| Formula | Space group | Functional | Remark | Result |
|---|---|---|---|---|
| Zn4Cd2Te5Se | Cm | Stillinger-Weber (force field) | - | transverse speed of sound in a polycrystal 1.982 km/s; elastic Debye temperature 214.7 K |
| CaZrPt2 | P4/mmm | HSEsol | - | theoretical band gap 0.0 eV |
| CsNa2InCl6 | R3 | DFT-r2SCAN | - | density 2.930 g/cm³; mean distance to the nearest neighbour 2.671 Å; lattice constant a 7.117 Å; lattice constant c 19.62 Å; mean distance from the In site to its 6 nearest neighbours 2.551 Å |
| Zr3Co4Zn | R-3m | DFT-PBEsol | - | density of states within about 0.2 eV of the Fermi level 0.587 states/eV per atom; spin polarisation near the Fermi level 26.87 %; shear modulus (Hill average) 57.32 GPa; Young's modulus (Hill average) 153.7 GPa; elastic constant C11 245.6 GPa; elastic constant C12 124.4 GPa |
| PbGeSTe | Cm | DFT-r2SCAN | without LO-TO splitting | top optical phonon 266 cm⁻¹ |
| NaY2AgSe4 | P2/m | DFT-HSE06 | - | lowest optical phonon at the zone centre (negative if imaginary) 22.15 cm⁻¹ |
| TiRhGe | P63/mmc | DFT-PBEsol | - | energy of formation -0.8 eV per atom |
| Sb2B3P4As | R3m | vdW-DF-C09 | - | theoretical band gap 0.0 eV |